{"formula": "4H-CSi", "case": "complex formed by silicon-site vanadium and carbon-site chlorine, 4H polytype, charge 0, spin 1, on the quasi-cubic site of C and the quasi-cubic site of Si, about Cs symmetry, nucleus: Cl with 2 Si at 2.23 to 2.24 Å and 1 V at 2.35 Å, part of the defect, 2.35 Å from the atom with the most spin", "xc": "DFT-HSE06", "remark": "the isotropic part lacks core polarization; in a test radical the isotropic part was over 25% off the all-electron value", "smallest-magnitude principal value of the ³⁵Cl hyperfine tensor [MHz]": -1.37, "chlorine-35 hyperfine interaction principal value of second-largest magnitude [MHz]": -2.37, "largest-magnitude principal value of the ³⁵Cl hyperfine tensor [MHz]": -4.85}